an O vacancy with added N near the interface of amorphous SiO2 on amorphous InGaZnO4 (model 2), 0.5 Å into the amorphous SiO2 from interface 2 / hybrid DFT (HSE06) (remark: one site in one model; includes a wider rearrangement of the stack; this method missed its lab check) / trap energy ET − EV for the +3/+2 transition, with respect to the a-InGaZnO4 valence band 1.53 eV / trap energy ET − EV for the 0/-1 transition, with respect to the a-InGaZnO4 valence band 2.20 eV
an O vacancy with added NH near the interface of amorphous Al2O3 on amorphous InGaZnO4, 2.4 Å into the amorphous InGaZnO4 from interface 1 / HISS (remark: one site in one model; a metastable level in HSE06; the same calculation in HSE06 missed its lab check) / trap energy ET − EV for the +2/+1 transition, with respect to the a-InGaZnO4 valence band 1.63 eV / trap energy ET − EV for the +1/0 transition, with respect to the a-InGaZnO4 valence band 1.53 eV